DFT results

With r2SCAN-D4//ωB97X-D3(BJ), we obtain for the gas-phase ion-pair formation e⁻ + GeMe3(dmp) → GeMe3⁻ + dmp⁺ (rearranged) + e⁻ (dmp: 3-dimethylaminopropyl) (remark: not checked against measurements) a thermochemical threshold energy at 0 K of 7.03 eV.
With r2SCAN-D4//ωB97X-D3(BJ), we obtain for the gas-phase dissociative electron attachment e⁻ + CoCp(NCMe) → CoCp⁻ + MeCN (NCMe: acetonitrile) (remark: not checked against measurements; a ground state's spin is unsure; a structure keeps a stray imaginary mode) a thermochemical threshold energy at 0 K of 0.98 eV.
Calculations on the gas-phase dissociative electron attachment e⁻ + Co(EtCp)F → CoF⁻ + EtCp with PBE0-D3(BJ)//ωB97X-D3(BJ) (remark: not checked against measurements) yield a thermochemical threshold energy at 0 K of 2.02 eV.
Calculations on the gas-phase dissociative electron attachment e⁻ + Co(CO)2(NO)(PMe3) → Co(CO)2(PMe3) + NO⁻ with B2GP-PLYP-D3(BJ)//ωB97X-D3(BJ) (remark: not checked against measurements; spin-contaminated) yield a thermochemical threshold energy at 0 K of 2.12 eV.
Calculations on the gas-phase dissociative electron attachment e⁻ + Ti(vinyl)(NMe2)3 → Ti(vinyl)(NMe2)2 + NMe2⁻ with ωB97M-V//ωB97X-D3(BJ) (remark: not checked against measurements) yield a thermochemical threshold energy at 0 K of 2.83 eV.
With ωB97M-V//ωB97X-D3(BJ), we obtain for the gas-phase ion-pair formation e⁻ + WCl5(NMe3) → WCl5⁻ + NMe3⁺ + e⁻ (remark: not checked against measurements) a thermochemical threshold energy at 0 K of 5.25 eV.
With r2SCAN-D4//ωB97X-D3(BJ), we obtain for the gas-phase dissociative electron attachment e⁻ + NiMe2(tmeda) → NiMe(tmeda) + CH3⁻ (tmeda: tetramethylethylenediamine) (remark: not checked against measurements) a thermochemical threshold energy at 0 K of 2.23 eV.
With B2GP-PLYP-D3(BJ)//ωB97X-D3(BJ), we obtain for the gas-phase ion-pair formation e⁻ + YCl2(NEt2) → YCl2⁻ + NEt2⁺ (rearranged) + e⁻ (remark: not checked against measurements) a thermochemical threshold energy at 0 K of 7.39 eV.